Simulation summary

According to r²SCAN, a film, in (001) orientation, of Sr3Au2Ge2 (approximately 14 Å thick, indexed in the unit cell of the ordered structure) has a N(E) within ~0.2 eV of EF of 0.790 states/eV per atom.

At the r2SCAN+D3(BJ)-ATM level, the (100) face of Mg2Cd2ZnS5 in No. 44 (slab thickness = 4.0 Å) shows a calculated direct gap Eg,dir of 2.990 eV.

According to vdW-DF, ordered Ga0.25Al0.75P in No. 38 has a calculated largest energy gap near the Fermi level of 1.807 eV and a calculated energy gap between occupied and unoccupied states of 1.807 eV.

According to r2SCAN-L, the (010) face of MgCoAs in No. 62 (slab thickness = 7.9 Å) (remark: doubtful: it includes the strain energy of another functional's geometry) has a γ_surf of 1.1 J/m^2.